Computed values

## CoGa2Ir in No. 123, (110)-oriented surface, 6.3 Å thick
HISS results
magnetic moment: 0.4 μB/atom

## AsBiCeLi3 in No. 12
GGA-PBEsol results
magnetic moment: 0.2 μB/atom

## Ir2InO6 in P-31m, (11-20) surface, 5.1 Å film
HISS results
magnetic moment: 0.3 μB/atom

## Br2Cl2Mo in No. 12
vdW-DF results
magnetic moment: 0.2 μB/atom

## NbO8TaTiV in No. 25
HSE06 hybrid DFT results
magnetic moment: 0.2 μB/atom

## CoMn2V in No. 225, (110)-oriented surface, 8.0 Å thick
DFT-LDA results
remark: doubtful
magnetic moment: 1.3 μB/atom

## LaCu2F6 in C2/m
r2SCAN meta-GGA results
magnetic moment: 0.1 μB/atom

## Br2CoCrTe2 in No. 2
rVV10 results
magnetic moment: 0.5 μB/atom

## FeRu2Ta in No. 225, (110)-oriented surface, 4.3 Å thick
r2SCAN meta-GGA results
magnetic moment: 1.0 μB/atom

## O4SnV in No. 109, (100)-oriented surface, 9.8 Å thick
r2SCAN+D3(BJ)-ATM results
magnetic moment: 0.2 μB/atom

## CrMnO8VW in No. 35
r2SCAN meta-GGA results
magnetic moment: 0.7 μB/atom

## CoNi3Pt2 in No. 164, (10-10)-oriented surface, 4.6 Å thick
r2SCAN+rVV10 results
magnetic moment: 0.9 μB/atom

## GdPdAl, (10-10) film, about 12 Å thick, with Sc for the outermost Gd
r2SCAN meta-GGA results
magnetic moment: 1.6 μB/atom

## Fe8Ir in No. 139
r2SCAN meta-GGA results
magnetic moment: 2.5 μB/atom

## wolframite-type ferrous tungstate
BEEF-vdW results
magnetic moment: 0.7 μB/atom

## NTi2Zn, (10-10) slab, ≈13 Å thick, Ti → Cr substitution at the outermost Ti sites
GGA-PBEsol results
magnetic moment: 0.3 μB/atom

## LiTl2TiCl6 in R-3, (10-10) surface, 6.0 Å film
r2SCAN meta-GGA results
magnetic moment: 0.1 μB/atom

## AlGd, (110) slab, around 8 Å in thickness
DFT-LDA results
magnetic moment: 3.6 μB/atom

## CuDySi in No. 194
SCAN+rVV10 results
magnetic moment: 1.7 μB/atom

## MnRhNiGa in F-43m
PBEsol+SOC results
magnetic moment: 1.1 μB/atom

## Cd2Pr, (10-10) slab, around 9 Å in thickness
r2SCAN meta-GGA results
magnetic moment: 1.1 μB/atom

## Fe10Si, (100) slab, ≈10 Å thick, Fe → Ru substitution at the outermost Fe sites
BLYP results
magnetic moment: 1.9 μB/atom

## Cs2Ni3S4 in No. 69, (110)-oriented surface, 5.0 Å thick
HSE06 hybrid DFT results
magnetic moment: 0.2 μB/atom

## CoPt3 in No. 166, (11-20)-oriented surface, 8.2 Å thick
GGA-PBEsol results
magnetic moment: 0.7 μB/atom